{"formula": "dolomite-type BaTi(BO3)2", "sg": "R-3", "case": "electrons", "xc": "r²SCAN with spin–orbit coupling", "thermoelectric power (TEP) at 300 K with doping of 1e+18 per cubic centimetre [μV K⁻¹]": -660, "thermoelectric power (TEP) at 300 K with doping of 1e+19 per cubic centimetre [μV K⁻¹]": -462, "thermoelectric power (TEP) at 300 K with doping of 1e+20 per cubic centimetre [μV K⁻¹]": -265, "thermoelectric power (TEP) at 300 K with doping of 1e+21 per cubic centimetre [μV K⁻¹]": -80}
{"formula": "YMnTeO6", "sg": "C2/c", "xc": "r²SCAN+U", "cell volume per atom [A^3/atom]": 12.4}
{"formula": "As4 Be1 Mg1 Si2", "sg": "I-4, tetragonal", "xc": "r²SCAN with spin–orbit coupling", "equilibrium electron-hole pair density of the undoped crystal at 900 K [per cm³]": 1.5e+16}
{"formula": "Ba6 Pt1 S5", "sg": "C2/m, monoclinic", "case": "electrons as charge carriers", "xc": "HSE06 with spin–orbit coupling", "thermoelectric power (TEP) at 900 K with doping of 1e+18 per cubic centimetre [μV K⁻¹]": -763, "thermoelectric power (TEP) at 900 K with doping of 1e+19 per cubic centimetre [μV K⁻¹]": -565, "thermoelectric power (TEP) at 900 K with doping of 1e+20 per cubic centimetre [μV K⁻¹]": -366, "thermoelectric power (TEP) at 900 K with doping of 1e+21 per cubic centimetre [μV K⁻¹]": -164}
{"formula": "PrIr2B2", "sg": "Fddd", "xc": "r²SCAN", "pressure derivative of the highest mode frequency [cm-1/GPa]": 6.6, "mode Grüneisen parameter γ(ω_max)": 1.66, "minimum mode Grüneisen parameter for frequencies at or above 50 cm-1": 0.59, "bulk modulus [GPa]": 201}
{"formula": "As1 Ho1", "sg": "Fm-3m, cubic", "xc": "r²SCAN with spin–orbit coupling", "remark": "The undoped crystal's own electrons and holes change the coefficient by 10 μV/K or more up to 10²⁰ per cm³ at 300 K, up to 10²¹ at 600 K and up to 10²¹ at 900 K, and the second set's often at heavier doping and lower temperature too. Those values, of which some even have their sign reversed, hang on the overlap, and on giving electrons and holes the same relaxation time. r2SCAN can close a real gap. In the DFT code and without spin-orbit coupling, HSE06 gives these bands no gap", "σ/τ at zero doping and T = 300 K [×10¹⁸ per Ω m s]": 80, "σ/τ at zero doping and T = 600 K [×10¹⁸ per Ω m s]": 82, "σ/τ at zero doping and T = 900 K [×10¹⁸ per Ω m s]": 85}
{"formula": "Hg2CdSe2S", "sg": "Cmc21", "case": "electrons", "xc": "r²SCAN with spin–orbit coupling", "remark": "The undoped crystal's own electrons and holes change the coefficient by 10 μV/K or more up to 10¹⁸ per cm³ at 600 K and up to 10¹⁹ at 900 K, and the second set's often at heavier doping and lower temperature too. Those values hang on the gap, and on giving electrons and holes the same relaxation time. r2SCAN usually makes a gap too narrow. HSE06 gives these bands a gap of 0.54 eV", "thermoelectric power (TEP) at 300 K with doping of 1e+18 per cubic centimetre [μV K⁻¹]": -90, "thermoelectric power (TEP) at 300 K with doping of 1e+19 per cubic centimetre [μV K⁻¹]": -41}
{"formula": "Rb6HgS4", "sg": "P63mc", "xc": "r²SCAN+rVV10", "centroid of the Rb-projected phonon DOS [cm⁻¹]": 76, "centroid of the Hg-projected phonon DOS [cm⁻¹]": 63, "centroid of the S-projected phonon DOS [cm⁻¹]": 171}
{"formula": "CuInTe2", "sg": "I-42d", "case": "holes", "xc": "HSE06 with spin–orbit coupling", "maximum S²σ/τ at 300 K [×10¹⁰ W/(m K² s)]": 5.1, "maximum S²σ/τ at 600 K [×10¹⁰ W/(m K² s)]": 15, "maximum S²σ/τ at 900 K [×10¹⁰ W/(m K² s)]": 30}
{"formula": "Mg5 Se4 Te1", "sg": "P3m1, trigonal", "xc": "HSE06", "optical dielectric constant": 4.42, "RI": 2.10, "linear birefringence": 0.029, "sub-gap reflectivity R": 0.126, "electronic polarisability [Å³ per formula unit]": 34.9}
{"formula": "Bi1 Ca2 Ga1 O6", "sg": "P2_1/c, monoclinic", "case": "at 600 K", "xc": "r²SCAN", "force from third-order IFCs as % of that from second-order IFCs at classical thermal displacements": 24, "4ph percentage of the scattering rate of heat-carrying modes": 16, "wave-like tunneling share of κL in percent": 34}
{"formula": "Ba3 Bi1 O1", "sg": "Pm-3m, cubic", "xc": "PBEsol with spin–orbit coupling", "plasma frequency [eV]": 3.4, "Fermi-surface rms of the electron group velocity [×10⁶ m/s]": 0.50, "spin-summed Fermi-level DOS [per eV per atom]": 0.55, "electron-phonon coupling parameter λep": 0.39, "electron-phonon coupling parameter for transport": 0.40, "energy below which phonons contribute 50% of the transport coupling constant λtr [meV]": 8.7}